Crystal; Symmetry; Case; Theory; Remark; Result
ZnH2C4O4; C2/c; holes; HSE06+SOC; -; "(PF/τ)_max (600 K) 17 ×10¹⁰ W/(m K² s); (PF/τ)_max (900 K) 18 ×10¹⁰ W/(m K² s)"
C14H28N2O12Zn; P-1, no. 2; p-type carriers; r²SCAN+SOC; The holes are so heavy that they may hop rather than move in bands, which the calculation assumes; "(PF/τ)_max (600 K) 5.7 ×10¹⁰ W/(m K² s); (PF/τ)_max (900 K) 4.7 ×10¹⁰ W/(m K² s)"
Cs2NaInF6; Fm-3m; holes; HSE06+SOC; The holes are so heavy that they may hop rather than move in bands, which the calculation assumes; "(PF/τ)_max (300 K) 16 ×10¹⁰ W/(m K² s); (PF/τ)_max (600 K) 21 ×10¹⁰ W/(m K² s); (PF/τ)_max (900 K) 22 ×10¹⁰ W/(m K² s)"
21H-SiC; P3m1, no. 156; n-type conduction; r²SCAN+SOC; -; "(PF/τ)_max (300 K) 5.3 ×10¹⁰ W/(m K² s); (PF/τ)_max (600 K) 18 ×10¹⁰ W/(m K² s); (PF/τ)_max (900 K) 35 ×10¹⁰ W/(m K² s)"
As2Se2S; C2/m, no. 12; n-type conduction; HSE06+SOC; -; (S²σ/τ)_max at T = 900 K subject to abs(S) ≥ 100 μV/K 38 ×10¹⁰ W/(m K² s)
α-AuSe; C2/m, no. 12; p-type carriers; r²SCAN+SOC; The undoped crystal's own electrons and holes change the coefficient by 10 μV/K or more up to 10²¹ per cm³ at 300 K, up to 10²¹ at 600 K and up to 10²¹ at 900 K, and the second set's often at heavier doping and lower temperature too. Those values, of which some even have their sign reversed, hang on the overlap, and on giving electrons and holes the same relaxation time. r2SCAN can close a real gap. HSE06 gives these bands no gap; (PF/τ)_max (600 K) 0.18 ×10¹⁰ W/(m K² s)
SbAsTeSe2; R3m, no. 160; p-type carriers; HSE06+SOC; -; (PF/τ)_max (900 K) 85 ×10¹⁰ W/(m K² s)
MoW2Se4S2; P3m1, no. 156; p-type carriers; HSE06+SOC; -; "(PF/τ)_max (300 K) 2.7 ×10¹⁰ W/(m K² s); (PF/τ)_max (600 K) 7.8 ×10¹⁰ W/(m K² s); (PF/τ)_max (900 K) 17 ×10¹⁰ W/(m K² s)"
MnCsO4; Pnma, no. 62; p-type carriers; r²SCAN+SOC; The holes are so heavy that they may hop rather than move in bands, which the calculation assumes; "(PF/τ)_max (600 K) 9.6 ×10¹⁰ W/(m K² s); (PF/τ)_max (900 K) 9.0 ×10¹⁰ W/(m K² s)"
InBi3Te6; R3m, no. 160; p-type carriers; HSE06+SOC; -; "(S²σ/τ)_max at room temperature subject to abs(S) ≥ 100 μV/K 2.2 ×10¹⁰ W/(m K² s); (S²σ/τ)_max at T = 600 K subject to abs(S) ≥ 100 μV/K 8.8 ×10¹⁰ W/(m K² s)"
Hg5Te4Se; R3m, no. 160; p-type carriers; HSE06+SOC; -; "(PF/τ)_max (300 K) 2.9 ×10¹⁰ W/(m K² s); (PF/τ)_max (600 K) 9.1 ×10¹⁰ W/(m K² s)"
LaInO3; P63/mmc; holes; HSE06+SOC; -; (PF/τ)_max (900 K) 62 ×10¹⁰ W/(m K² s)